rev-vdW-DF2 predicts that a 6-atom Ru cluster on β-Si3N4(10-10) with 4.5 NH2 and 4.5 NH per nm² (lowest form found, unreacted with the surface) (remark: the same calculation in r2SCAN+rVV10 missed its lab check; rests on an intact structure that is metastable against reacting with the surface) has an energy to split into supported clusters of 4 and 2 atoms of 4.79 eV.